DFT results

formula	space group	system	method	remark	result
PmCd2Sn	No. 123	-	r2SCAN+rVV10	4f moments left out	magnetic moment per atom 0.0 μ_B/atom
ordered Cd0.5Zn0.5Se	No. 115	-	r2SCAN+rVV10	-	average volume per atom 25 Å3/atom
CdAu2F8	No. 124	-	r²SCAN	-	computed energy gap 2.4 eV
Ir3Si4 (101)	No. 62	-	r²SCAN	-	E_vac − EF 4.6 eV
Fe4AlGe	C2/m	-	r²SCAN	-	minimum site-exchange energy of two unlike atoms 0.12 eV
YSc2Mg2 (110)	No. 139	-	r²SCAN	-	γ_surf 1.1 J m-2
Pd5Au5In2 (001)	No. 12	-	r²SCAN	-	γ_surf 1.2 J m-2
Y2FeSbO7	Imma	-	HSE	-	computed smallest direct band-gap energy Eg,dir 3.59 eV
Pr2Sn3Bi	Cmmm	-	r²SCAN	4f moments left out	magnetic moment per atom 0.0 μ_B/atom
ScCoGa4	No. 63	-	r²SCAN	-	average volume per atom 16 Å3/atom
ScZr2Sb	P42/mmc	(212) surface	r2SCAN+rVV10	-	E_vac − EF 3.5 eV
MnNi4Zn3	R-3m	(01-18) surface, slab: large	learned potential, on a structure that it relaxed and DFT didn't	-	MLIP adsorption energy of O (MLIP-relaxed structure, no DFT relaxation) -0.60 eV
CsYHgSe3 (010)	No. 63	-	r2SCAN+rVV10	-	γ_surf 0.3 J m-2
Ta2Rh5Ge	No. 123	-	r2SCAN, from the Fermi surface	-	⟨ħω_p⟩ 4.44 eV
AgCd2GaO4 (101)	No. 121	-	r²SCAN	-	γ_surf 0.8 J m-2
Sc17Ru9Hg9	No. 8	-	a learned potential, on a structure that the potential relaxed and DFT didn't	-	volume of the MLFF-optimized structure without DFT optimization 18.80 Å3/atom; formation energy from a machine-learning potential on its own relaxed structure without DFT relaxation -0.580 eV per atom; machine-learned force field energy above the hull of competing phases (MLFF-optimised geometry, not optimised by DFT) 48 meV/atom